DFT results

polar orthorhombic (Pca21) ZrO2 with Er on 6.25% of the cation sites and compensating vacancies on 1.56% of the O sites ((001) film at +2% biaxial strain, one quasi-random Zr30Er2O63 cell, uniform polarization reversal with the polar and spacer layers swapping roles) was studied in HSE06 on r²SCAN+rVV10 geometries (remark: 4f levels left out), where its calculated Eg (at the transition state) equals 4.96 eV.

polar orthorhombic Hf0.5Zr0.5O2 (space group 29) with a cation-site Sn fraction of 6.25% ((111) film with εxx = εyy = 0% in the film plane, one Hf15Zr15Sn2O64 SQS supercell, homogeneous reversal, former spacer layers carrying the polarization afterwards and former polar layers acting as spacers) was studied in HSE06 on r²SCAN+rVV10 geometries (remark: another path to the same state is lower), where its calculated Eg (at the transition state) equals 5.80 eV.

Within HSE06 on r²SCAN+rVV10 geometries, α-PbO2-type TiO2 with 1 In for Ti and 1 Cl for O in 16 formula units (lowest arrangement found, stress-free, space group P1) (remark: not checked against measurements; the α-PbO2-type cell's phonons weren't tested) is found to have a calculated Eg of 4.14 eV.

Within HSE06 on r²SCAN+rVV10 geometries, HfO2:In (Pca2₁, 6.25% cation-site substitution, 1.56% of O sites vacant for charge balance) ((001) film, +2% biaxial strain, Hf30In2O63 SQS cell, homogeneous polarization switching via Pbcm with O crossing the cation planes) is found to have a calculated Eg (at the transition state) of 4.79 eV.

Within HSE06 on r²SCAN+rVV10 geometries, wurtzite-type ZnS with cadmium substituted on 33.3% of the cation sites (stress-free, single Zn32Cd16S48 special quasirandom structure, collective polarization reversal through the hexagonal-BN-like intermediate) is found to have a calculated Eg (at the transition state) of 2.53 eV.

(Ca, Ti)-codoped w-GaN with Ca on 8.33% and Ti on 8.33% of cation sites ((0001) film, +2% biaxial strain, one Ga40Ca4Ti4N48 SQS, lowest-barrier unconstrained switching path found, 48 f.u.) was studied in HSE06 on r²SCAN+rVV10 geometries, where its calculated Eg (at the transition state) equals 2.86 eV.

polar orthorhombic ZrO2 (space group 29) with a cation-site Ce fraction of 12.5% ((001) thin film, in-plane biaxial strain -2%, one Zr28Ce4O64 quasirandom supercell, homogeneous ferroelectric switching with the path passing through the tetragonal polymorph) was studied in HSE06 on r²SCAN+rVV10 geometries, where its calculated Eg (at the transition state) equals 4.07 eV.

antipolar orthorhombic (Pbca) Hf0.5Zr0.5O2 with Y on 12.5% of the cation sites and compensating vacancies on 3.12% of the O sites (clamped to the polar phase's (001) plane at -2% biaxial strain, in its own lowest orientation, one quasi-random Hf14Zr14Y4O62 cell) was studied in r²SCAN+rVV10 (remark: not checked against measurements), where its calculated Eg (counting any defect levels) equals 4.24 eV.

Within HSE06 on r²SCAN+rVV10 geometries, ZrO2:Sr (Pca2₁, 6.25% cation-site substitution, 3.12% of O sites vacant for charge balance) (epitaxially strained to the (111) plane of the polar phase at -2% biaxial strain, in its own lowest-energy orientation, single Zr30Sr2O62 SQS) (remark: not checked against measurements) is found to have a calculated Eg (counting any defect levels) of 5.22 eV.

Within HSE06 on r²SCAN+rVV10 geometries, B1-phase Al0.67Sc0.33N with Zn occupying 2.08% and Si occupying 2.08% of cation sites (relaxed lattice parameters and positions (zero stress), one Al30Sc16SiZnN48 SQS, no configurational averaging) (remark: this method missed its lab check) is found to have a calculated Eg (counting any defect levels) of 2.61 eV.

Within r²SCAN+rVV10, layered hexagonal (held flat) BeO with Zn on 4.17% of the cation sites (stress-free, one quasi-random Be46Zn2O48 cell) (remark: the same calculation in HSE06 missed its lab check) is found to have a calculated Eg (counting any defect levels) of 6.19 eV.

Within HSE06 on r²SCAN+rVV10 geometries, monoclinic (P21/c) ZrO2 with La on 6.25% of the cation sites and Mo on 3.12% of the cation sites (stress-free, one quasi-random Zr29La2MoO64 cell) (remark: not checked against measurements) is found to have a calculated Eg (counting any defect levels) of 3.23 eV.

aluminum and vanadium co-doped HfO2, monoclinic P21/c polymorph, 3.12% and 3.12% of cation sites respectively (relaxed lattice parameters and positions (zero stress), one Hf30AlVO64 SQS, no configurational averaging) was studied in HSE06 on r²SCAN+rVV10 geometries (remark: not checked against measurements), where its calculated Eg (counting any defect levels) equals 3.02 eV.

Within HSE06 on r²SCAN+rVV10 geometries, polar orthorhombic (Pca21) HfO2 with Nd on 6.25% of the cation sites and compensating vacancies on 1.56% of the O sites (clamped to the polar phase's (111) plane at 0% biaxial strain, in its own lowest orientation, one quasi-random Hf30Nd2O63 cell) (remark: not checked against measurements; 4f levels left out) is found to have a calculated Eg (counting any defect levels) of 4.94 eV.

a bilayer of HfSSe (S-Hf-Se from the bottom) on HfS2 in AbC BaC stacking (site letters run upward, cations lowercase and anions uppercase, layers constrained to equal in-plane lattice constants) was studied in DFT-LDA (remark: not checked against measurements), where its calculated Eg equals 0.27 eV.

(Sr, Si)-codoped w-AlN with Sr on 12.5% and Si on 12.5% of cation sites (stress-free, single Al36Sr6Si6N48 special quasirandom structure, collective polarization reversal through the hexagonal-BN-like intermediate) was studied in HSE06 on r²SCAN+rVV10 geometries, where its calculated Eg (at the transition state) equals 3.19 eV.